Calculated properties

* F diffusion along the Σ9 (221)[1-10] STGB in fcc Rh: r2SCAN (remark: this method missed its lab check) activation energy for diffusion along [1-10] (including any defect formation energy) 0.53 eV, activation energy for diffusion along [11-4] (including any defect formation energy) 2.14 eV, change in diffusion activation energy from bulk to boundary (direction of lowest activation energy) -1.93 eV, minimum Q<sub>gb</sub> plus segregation energy, relative to lattice diffusion -3.16 eV